Calculated properties

| Crystal | Symmetry | Functional | Result | lab value |
|---|---|---|---|---|
| RbY(SeO₄)₂ | No. 164 | r²SCAN | m_h (∥ ab) 17 m₀; effective hole mass along the crystallographic c axis 14 m₀ | - |
| Rb₂GeTeS₂ | No. 12 | r2SCAN+rVV10 | V_zz at the Ge nucleus -9.21 ×10²¹ V/m²; EFG asymmetry (Ge) 0.70; magnitude of the Ge quadrupole coupling constant 43.6 MHz; position of the highest-frequency peak in the germanium NQR spectrum 6.97 MHz; V_zz at the Te nucleus 68.2 ×10²¹ V/m²; EFG asymmetry (Te) 0.02 | - |
| MgS | No. 160 | r²SCAN | hydrostatic pressure coefficient of the energy gap 85.7 meV/GPa; calculated band gap volume deformation potential -5.13 eV; calculated derivative of the smallest direct gap with respect to ln V -5.13 eV; bulk modulus (K) 59.8 GPa | MgS (Fm-3m): bulk modulus 78.9 GPa |
| C14H18I2N2P2 | P21 | r2SCAN+rVV10 | avg. Bader vol. (C) 10.8 Å³; avg. Bader vol. (H) 6.6 Å³; avg. Bader vol. (P) 14.8 Å³; avg. Bader vol. (N) 12.2 Å³; avg. Bader vol. (I) 50.8 Å³ | - |